Computed values

crystal & space group & system & method & remark & result \\
\hline
Tl3SbS3 & R3m & holes & r2SCAN + SOC & The undoped crystal's own electrons and holes change the coefficient by 10 μV/K or more up to 10¹⁸ per cm³ at 900 K, and the second set's often at heavier doping and lower temperature too. Those values hang on the gap, and on giving electrons and holes the same relaxation time. r2SCAN usually makes a gap too narrow. HSE06 gives these bands a gap of 1.58 eV & Seebeck coefficient S at T = 900 K and doping concentration 1e+18 cm⁻³ 742 μV/K; Seebeck coefficient S at T = 900 K and doping concentration 1e+19 cm⁻³ 557 μV/K; Seebeck coefficient S at T = 900 K and doping concentration 1e+20 cm⁻³ 362 μV/K; Seebeck coefficient S at T = 900 K and doping concentration 1e+21 cm⁻³ 185 μV/K \\
Mg3S2Se & Cc, #9 & 600 K & DFT-r2SCAN & - & frequency at 50% cumulative lattice thermal conductivity 54 cm-1; frequency at 90% cumulative lattice thermal conductivity 146 cm-1 \\
Cu2GaO4Sc & P-3m1, #164 & CB electrons & r2SCAN + SOC & - & Seebeck coefficient S at T = 900 K and doping concentration 1e+18 cm⁻³ -548 μV/K; Seebeck coefficient S at T = 900 K and doping concentration 1e+19 cm⁻³ -353 μV/K; Seebeck coefficient S at T = 900 K and doping concentration 1e+20 cm⁻³ -168 μV/K \\
AuInO2 & R-3m & at 600 K & DFT-r2SCAN & - & frequency at 50% cumulative lattice thermal conductivity 75 cm-1; frequency at 90% cumulative lattice thermal conductivity 178 cm-1 \\
STAS (Al3O14Si2Sr3Ta) & - & - & DFT-r2SCAN & - & static dielectric constant ε0 11 \\
cubic Ca2Sn & - & - & r2SCAN + SOC & The undoped crystal's own electrons and holes change the coefficient by 10 μV/K or more up to 10¹⁸ per cm³ at 600 K and up to 10²⁰ at 900 K, and the second set's often at heavier doping and lower temperature too. Those values, of which some even have their sign reversed, hang on the gap, and on giving electrons and holes the same relaxation time. r2SCAN usually makes a gap too narrow. HSE06 gives these bands a gap of 0.93 eV & undoped Seebeck coefficient at 600 K in the density-of-states scattering model -665 μV/K; undoped Seebeck coefficient at 900 K in the density-of-states scattering model -443 μV/K \\
BaSi6ON8 & Imm2 & holes & HSE06 + SOC & - & Seebeck coefficient S at T = 300 K and doping concentration 1e+18 cm⁻³ 684 μV/K; Seebeck coefficient S at T = 300 K and doping concentration 1e+19 cm⁻³ 487 μV/K; Seebeck coefficient S at T = 300 K and doping concentration 1e+20 cm⁻³ 301 μV/K; Seebeck coefficient S at T = 300 K and doping concentration 1e+21 cm⁻³ 159 μV/K \\
wurtzite GaP & P63mc & holes & HSE06 + SOC & - & Seebeck coefficient S at T = 600 K and doping concentration 1e+18 cm⁻³ 574 μV/K; Seebeck coefficient S at T = 600 K and doping concentration 1e+19 cm⁻³ 377 μV/K; Seebeck coefficient S at T = 600 K and doping concentration 1e+20 cm⁻³ 194 μV/K; Seebeck coefficient S at T = 600 K and doping concentration 1e+21 cm⁻³ 71 μV/K \\
ZnF3 & R-3c & - & DFT-r2SCAN & - & on-site magnetic moment m_Zn 0.30 Bohr magnetons; on-site magnetic moment m_F 0.24 Bohr magnetons \\
CaF6Sn2 & C2/c, #15 & 300 K & DFT-r2SCAN & - & phonon thermal conductivity 1.3 W/m-K; isotopically pure lattice thermal conductivity 1.3 W/m-K; lattice thermal conductivity κL for 100 nm grains 1.2 W/m-K; lattice thermal diffusivity 0.56 mm²/s; constant-volume volumetric heat capacity ρc_v 2.34 MJ/(m³ K); heat-capacity-weighted anharmonic phonon linewidth as a percentage of frequency 7.5 \\
Ca5FSb3 & I4/mcm, #140 & - & r2SCAN and r2SCAN+rVV10 & - & static dielectric constant ε0 21 \\
As4ClFrO6 & P6/mmm, #191 & - & r2SCAN+rVV10 & - & vib. free energy (50 K) 57 meV per atom; vib. free energy (100 K) 53 meV per atom; vib. free energy (200 K) 36 meV per atom; vib. free energy (298 K) 12 meV per atom; vib. free energy (600 K) -101 meV per atom; vib. free energy (1000 K) -307 meV per atom \\